{"formula": "Pt2Ni8Ga(001)", "sg": "C2/m", "case": "10.9 Å thick film", "xc": "HSEsol", "density of states within about 0.2 eV of the Fermi level [states/eV per atom]": 0.293, "spin polarisation near the Fermi level [%]": -16.65, "largest spin moment on one atom [μB]": 0.968}
{"formula": "Pt5Ni4(001)", "sg": "C2/m", "case": "15.1 Å thick film", "xc": "PBEsol", "density of states within about 0.2 eV of the Fermi level [states/eV per atom]": 1.642, "spin polarisation near the Fermi level [%]": -43.17, "largest spin moment on one atom [μB]": 0.709}
{"formula": "Ca4Mg5Sc(110)", "sg": "P4/mmm", "case": "10.7 Å thick film", "xc": "LDA", "density of states within about 0.2 eV of the Fermi level [states/eV per atom]": 0.989}
{"formula": "Zr4N(110)", "sg": "Cmce", "case": "8.4 Å thick film", "xc": "LDA", "density of states within about 0.2 eV of the Fermi level [states/eV per atom]": 1.121}